- PuPb₂CsO₆ (space group R3): r2SCAN+U average Bader charge of Cs 0.87 e, average Bader charge of Pb 1.39 e, average Bader charge of Pu 2.74 e, average Bader charge of O -1.06 e
- AlRu₃Zr₂ (space group P4/mmm): r2SCAN meta-GGA bare intraband plasma frequency ħω_p 5.02 eV, lowest principal unscreened plasma frequency 4.66 eV, lowest bulk plasmon energy 14.50 eV, percentage of solar radiation absorbed by an opaque slab 48 %, luminous transmittance of a 10 nm thick film 20 %, width of the energy range where the principal components of Re ε differ in sign 0.00 eV
- BaPb₂C₂O₆F₂ (space group R-3m): r2SCAN+rVV10 electric field gradient Vzz at Ba -7.15 ×10²¹ V/m², asymmetry parameter of the electric field gradient at Ba 0.00, unsigned quadrupole coupling constant (QCC) of Ba 40.8 MHz, highest NQR transition frequency for Ba 20.4 MHz, electric field gradient Vzz at Pb -19.3 ×10²¹ V/m², asymmetry parameter of the electric field gradient at Pb 0.00
- UZnCsSe₃ (space group Cmcm): r2SCAN+rVV10 mean Bader basin volume V_Bader of Cs 38.2 Å^3, mean Bader basin volume V_Bader of Zn 14.6 Å^3, mean Bader basin volume V_Bader of U 22.4 Å^3, mean Bader basin volume V_Bader of Se 37.3 Å^3
- SnMgSc (space group P6₃/mmc): r2SCAN meta-GGA orbital-resolved DOS at EF for Sc 3d (eV⁻¹ per Sc atom) 0.91, orbital-resolved DOS at EF for Sn 5s (eV⁻¹ per Sn atom) 0.007, orbital-resolved DOS at EF for Sn 5p (eV⁻¹ per Sn atom) 0.10
- FeRh2O6 (space group P-31m): r2SCAN+U density of states at the Fermi level 0.39 per eV per atom
- Sr₅Sb₃ (space group P6₃/mcm): r2SCAN+rVV10 density of states at the Fermi level 0.039 per eV per atom
- Mn3Pd4Ga (space group I4/mmm): r2SCAN meta-GGA orbital-resolved DOS at EF for Mn 3d (eV⁻¹ per Mn atom) 0.24, orbital-resolved DOS at EF for Pd 4d (eV⁻¹ per Pd atom) 0.12, orbital-resolved DOS at EF for Ga 4s (eV⁻¹ per Ga atom) 0.066, orbital-resolved DOS at EF for Ga 4p (eV⁻¹ per Ga atom) 0.43